Crystal, System, Method, Remark, Nuclear quadrupole coupling constant C_Q of ¹⁷O [MHz]
non-crystalline In-Zn oxide of metal composition In:Zn = 5:1, "O atom (bonded to 3 In and 1 Zn; 3.80 Å from the defect) at interstitial H (charge +1; as a hydroxyl; nearest metals In at 2.6 Å, In at 2.7 Å, In at 2.9 Å, In at 3.0 Å and In at 3.2 Å)", HSE06 on r²SCAN geometries, such values missed their lab check; a learned potential made the glass, -2.28